Simulation summary

r2SCAN+rVV10 gives the band of the O-H stretch of weakly hydrogen-bonded OH bonded to Si (the higher in wavenumber of 2 such; 2 modes per cell) at the reacting site before the step O-H* + SiMe2(NMe2)2 → O-SiMe(NMe2)2* + CH4 on hydroxylated α-cristobalite SiO$_{2}$(101) (single silanols, 4.9 OH/nm²) (1.6 nm² cell) (remark: such values missed their lab check in r2SCAN+rVV10; rough for a hydrogen-bonded group) a 0→1 transition wavenumber (Morse oscillator estimate) of 3582 cm^-1.